Computed values

Compound  Functional  Thermodynamic critical field at 0 K [mT]
fluorite-type RhH2  derived from r²SCAN and from Eliashberg theory (on PBEsol's linear response)  0